First-principles data

CoNi5S8 [I-4m2], neutral Ni vacancy (4-fold site), 28-atom cell; LDA; density of states N(E) averaged over approximately EF ± 0.4 eV 0.580 states/eV per atom
hexagonal Ti [#191]; WC; density of states N(E) averaged over approximately EF ± 0.4 eV 1.197 states/eV per atom
tetragonal MgSc2Al9 [#123]; LDA; density of states N(E) averaged over approximately EF ± 0.4 eV 0.388 states/eV per atom
cubic Pt [#225], Mg at a substitutional site, 1 in 27; GGA-PBEsol; density of states N(E) averaged over approximately EF ± 0.4 eV 1.328 states/eV per atom